Simulation summary

Q: What does HSE give for interstitial Cu in alpha-Al2O3 (R-3c) (charge +2, spin 1/2, about Ci symmetry, nucleus: Cu with 6 O at 1.93 to 2.06 Å and 2 Al at 2.25 Å, part of the defect and with the most spin) (remark: not checked against measurements)?
A: The ⁶³Cu NQCC (eQV_zz/h) is 128 MHz and the nuclear quadrupole coupling asymmetry η is 0.17.

Q: What does HSE give for Cu substituting for Si in α-quartz silicon dioxide (No. 154) (charge +1, spin 2, about C2 symmetry, nucleus: Cu with 4 O at 1.74 to 1.99 Å, part of the defect and with the most spin) (remark: not checked against measurements; a lower, rearranged state exists)?
A: The ⁶³Cu NQCC (eQV_zz/h) is -80.0 MHz and the nuclear quadrupole coupling asymmetry η is 0.46.

Q: What does DD-PBE0 on HSE06 geometries give for Cu substituting for Ti in rutile (titania) (charge 0, spin 3/2, about C1 symmetry, nucleus: Cu with 6 O at 1.96 to 1.99 Å, part of the defect and with the most spin) (remark: not checked against measurements; a lower, rearranged state exists)?
A: The ⁶³Cu NQCC (eQV_zz/h) is -13.5 MHz.

Q: What does DD-PBE0 on HSE06 geometries give for Cu on Hf's site in HfZrO4 (Pc) (polar orthorhombic phase, Hf and Zr in alternate (001) planes, charge +2, spin 3/2, about C1 symmetry, nucleus: Cu with 4 O at 1.80 to 1.87 Å, part of the defect, 2.78 Å from the atom with the most spin) (remark: not checked against measurements; a lower, rearranged state exists)?
A: The ⁶³Cu NQCC (eQV_zz/h) is 92.8 MHz.